| crystal | symmetry | theory | polycrystalline shear wave velocity [km/s] | Debye temperature from elastic constants [K] |
|---|---|---|---|---|
| tetragonal Ni₄CoFeMn₆ | #139 | PET-OMat-S (machine-learned potential) | 2.798 | 406.9 |
| orthorhombic WNb₂Ta₃ | #65 | PET-OMAD-S (machine-learned potential) | 1.501 | 196.2 |
| monoclinic YSAt | #11 | GGA-PBEsol | 1.144 | 115.5 |
| cubic Lu₂B | #225 | HSE03 | 2.078 | 251.9 |
| monoclinic AuK₂Rb₂ICl₂ | #10 | GGA-PBEsol | 1.397 | 138.5 |
| orthorhombic SnZnAuTi | #47 | GGA-PBEsol | 2.236 | 289.4 |
| MgPb2SnTeS3 | Pm | PET-OMat-S (machine-learned potential) | 1.743 | 192.6 |
| triclinic ZnMg₃Cd₂S₆ | #1 | GGA-PBEsol | 2.409 | 285.3 |